Computed values

crystal & space group & functional & density [g/cm³] & energy above competing phases [meV/atom] & cohesive energy [eV/atom] & states at Fermi level [per eV per atom] \\
\hline
Hf9Mo4Ge & P63/mmc & DFT-r2SCAN & 12.18 & -5 & 6.21 & 0.57 \\